Calculated properties

With r2SCAN+rVV10, we obtain for Sn on S's site in free-standing monolayer 2H-WS2 (remark: not checked against measurements) a formation energy when neutral (from α-Sn and α-S) of 3.48 eV.

With HSE, we obtain for Cl_ad on free-standing ML MoSi₂N₄ (remark: not checked against measurements) a zero-charge defect formation energy, Cl₂ gas reservoir of 0.19 eV.

Calculations on C-for-Se substitution in suspended single-layer GeSe with puckered (phosphorene-like) structure with HSE (remark: not checked against measurements) yield a formation energy when neutral (from graphite and solid Se) of 4.04 eV.

Calculations on Pt_Se in free-standing monolayer 2H-WSe₂ with r2SCAN+rVV10 (remark: not checked against measurements) yield a formation energy when neutral (from fcc Pt and solid Se) of 2.92 eV.

Calculations on Ge on B's site in free-standing monolayer h-BN with r2SCAN+rVV10 (remark: depends on the cell's size; a lower bound, as the guest's own compounds aren't counted; not checked against measurements) yield a neutral defect formation energy (B-rich, Ge from diamond-structure Ge) of 4.77 eV and a neutral defect formation energy (N-rich, Ge from diamond-structure Ge) of 2.08 eV.

Calculations on arsenic atom replacing tin in a free-standing 1T-SnS₂ monolayer with r2SCAN+rVV10 (remark: a lower bound, as the guest's own compounds aren't counted; not checked against measurements) yield a neutral defect formation energy under Sn-rich conditions, with μ_As referenced to solid As of 2.01 eV and a neutral defect formation energy under S-rich conditions, with μ_As referenced to solid As of 0.63 eV.

With rev-vdW-DF2, we obtain for arsenic atom replacing selenium in a free-standing 1T-ZrSe₂ monolayer (remark: depends on the cell's size; not checked against measurements) an E_f^0 referenced to solid arsenic and solid selenium of 1.96 eV.

With rev-vdW-DF2, we obtain for a vacancy of Te beside a vacancy of Te in the same plane in free-standing monolayer GaTe (remark: depends on the cell's size; not checked against measurements) an E_form of the neutral state, Te-rich limit (μ_Te = bulk Te) of 3.88 eV, a formation energy at q = 0 under gallium-rich conditions of 2.73 eV and a formation energy at q = 0 under tellurium-rich conditions of 3.88 eV.